Simulation summary

PBEsol with the coupling to phonons gives Zr6ZnBi2 in P-62m a Sommerfeld constant γ of 11.92 mJ/(mol K²).
PBEsol with the coupling to phonons gives ZnNi6MgN2 in Fm-3m, cubic a Sommerfeld constant γ of 29.37 mJ/(mol K²).
PBEsol with the coupling to phonons predicts that Sc3GeN2 in P6_3/mmc, hexagonal has a Sommerfeld constant γ of 3.43 mJ/(mol K²).
PBEsol with the coupling to phonons predicts that MoLaGe3 in P6_3/mmc, hexagonal has a Sommerfeld constant γ of 5.07 mJ/(mol K²).